Task: estimate the LAK on r2SCAN geometries result for a Zn atom (bonded to 4 O; 3.40 Å from the defect) at an O vacancy holding two H (charge +2; as one H on metal and a hydroxyl; the missing O was bonded to 3 In and 1 Zn; nearest metals In at 1.8 Å, Zn at 2.0 Å, In at 2.4 Å, In at 2.6 Å and Ga at 3.5 Å) in non-crystalline InGaZnO$_{4}$ (remark: such values missed their lab check; a learned potential made the glass; includes a lasting rearrangement of the glass).
Answer: quadrupole coupling C_Q of ⁶⁷Zn 20.0 MHz